First-principles data

We ran r2SCAN with HSE06 band edges on a chlorine dopant on an oxygen site in monoclinic ZrO2 (site 4e at 0.43 0.17 0.66) and found that its zero phonon line (hole capture at charge 0) is 4.80 eV, its relaxation energy (hole capture at charge 0) is 0.73 eV, its mean phonon energy (hole capture at charge 0) is 67 meV, its lower bound on the Huang Rhys factor (hole capture at charge 0) is 11.0, its classical barrier to nonradiative capture (hole capture at charge 0) is 5.62 eV and its emission peak if radiative (hole capture at charge 0) is 4.06 eV.